Computed values

Formula	Space group	Theory	Remark	Energy of mixing from Ti3Ni2Zn and Hf3Ni2Zn in the P4/mmm structure [meV/atom]
Hf3Ti3Ni4Zn2	I4/mmm	PBEsol	doubtful: the cell and its end members may not have kept one structure	14.18